First-principles data

Compound & Symmetry & System & Theory & Result \\
\hline
gaseous Ta(NtBu)(NMe2)2⁻ & - & singlet, anion of: (tert-butylimido)bis(dimethylamido)tantalum & ωB97X-D3(BJ) & shortest central atom–ligand distance d(Ta–N) 1.792 Å; maximum Ta–N distance (central atom to ligand) 2.033 Å; min ∠N-Ta-N 114 deg; widest N–Ta–N angle 132 deg \\
TaN & P-6m2 & WC-type structure, under a constant hydrostatic pressure of 8 GPa, in tension along [2-1-10], other stresses relaxed, stress and strain counted from the hydrostatic state & DFT (r2SCAN) & minimum Ta–N distance at maximum stress among atoms that are neighbors in the unstrained crystal 2.15 Å; longest Ta-N distance at maximum stress among pairs that are neighbours in the undeformed lattice 2.38 Å \\
gaseous Ta(NH2)5 & - & - & PBE0-D3(BJ) & minimum Ta-N distance from the central atom to a ligand 1.975 Å; maximum Ta-N distance between the central atom and its ligands 2.024 Å; intrinsic atomic orbital charge on the central Ta 1.66 e; q$_{Bader}$(Ta), central atom 2.81 e \\